First-principles data

| Crystal | Space group | Functional | Remark | Result |
|---|---|---|---|---|
| Si3GeS4Se4 | Imm2 | r2SCAN+D3(BJ) | - | ω_max(Γ) of the simulation cell 589.9 cm-1; alloy formation enthalpy from the Cmmm parent compounds SiSSe and GeSSe 1.875 meV per atom |
| In3Sn | I4/mmm | DFT-LDA | doubtful | electronic density of states near the Fermi level (within about 0.2 eV) 0.413 states/eV per atom |
| SnPdLuLi | F-43m | MACE-MPA-0 (machine-learned potential) | - | longitudinal wave velocity of the polycrystalline aggregate 4.093 km/s; polycrystalline shear wave velocity 2.199 km/s; θ_D from elastic constants 277.3 K |
| Ti2TaHfN4 | Pmm2 | DFT (PBEsol) | - | electronic density of states near the Fermi level (within about 0.2 eV) 0.414 states/eV per atom; modulus of rigidity (Hill average) 161.0 GPa; Hill Young's modulus E_H 409.9 GPa; ν_VRH 0.273; longitudinal wave velocity of the polycrystalline aggregate 7.021 km/s; polycrystalline shear wave velocity 3.922 km/s |